At the PBEsol on r2SCAN+rVV10 geometries level, anatase TiO2 co-doped with 1 In and 1 V on Ti sites per 8 formula units (lowest arrangement found, stress-free, space group Cmm2, the ideal anatase cell's axes a ≤ b) (remark: not checked against measurements) shows an average a-axis dynamical effective charge of vanadium of 4.48 e, an average Born dynamical charge of V along b of 6.28 e, a Born effective charge along c averaged over all V ions of 4.96 e, an average a-axis dynamical effective charge of oxygen of -3.17 e, an average Born dynamical charge of O along b of -2.98 e and a Born effective charge along c averaged over all O ions of -2.51 e.

At the PBEsol on r2SCAN+rVV10 geometries level, anatase TiO2 with 1 Ga for Ti and 1 V for Ti in 8 formula units (lowest arrangement found, stress-free, space group P-42m, the ideal anatase cell's axes a ≤ b) (remark: not checked against measurements) shows an average a-axis dynamical effective charge of vanadium of 6.47 e, an average Born dynamical charge of V along b of 6.47 e, a Born effective charge along c averaged over all V ions of 6.32 e, an average a-axis dynamical effective charge of oxygen of -3.13 e, an average Born dynamical charge of O along b of -3.13 e and a Born effective charge along c averaged over all O ions of -2.79 e.

At the PBEsol on r2SCAN+rVV10 geometries level, rutile-structured TiO2 with Ti-site co-substitution of 1 Y and 1 V per 8-f.u. supercell (most stable configuration found, cell and ions fully relaxed, Cm symmetry, ideal rutile axes (a ≤ b)) (remark: not checked against measurements; functionals give different forms of the rutile cell) shows an average a-axis dynamical effective charge of vanadium of 5.29 e, an average Born dynamical charge of V along b of 5.29 e, a Born effective charge along c averaged over all V ions of 5.87 e, an average a-axis dynamical effective charge of oxygen of -2.71 e, an average Born dynamical charge of O along b of -2.71 e and a Born effective charge along c averaged over all O ions of -3.16 e.